In2B2P3As (P3m1) was studied in HSE06 hybrid DFT (remark: doubtful), where its average DOS within approximately ±0.2 eV of the Fermi level equals 0.206 states/eV per atom.
Ag4Cd4Bi (I4/mmm) was studied in HSE12s, where its average DOS within approximately ±0.2 eV of the Fermi level equals 0.248 states/eV per atom.